compound	case	theory	remark	V(r = 0.4 Å) [eV]	V(r = 0.45 Å) [eV]	V(r = 0.5 Å) [eV]	V(r = 0.6 Å) [eV]	V(r = 0.7 Å) [eV]	V(r = 0.8 Å) [eV]
single gas-phase pair of neutral Sn and Pt atoms	lowest-energy state found, with respect to the isolated atoms	scalar-relativistic ωB97M-V	not checked against measurements	8484.7	5904.8	4248.4	2358.2	1357.5	802.6